Task: estimate the mBJ result for Cs2NaMnH6 (space group P-3m1) (-1.5% biaxial strain in the (0001) plane).
Answer: net spin moment 0.20 μB/atom